Calculated properties

With r²SCAN, we obtain for the Cs₂PdTeO₆(112̄0) surface (P3̄m1) (9.6 Å film) a surface energy of 0.30 J/m².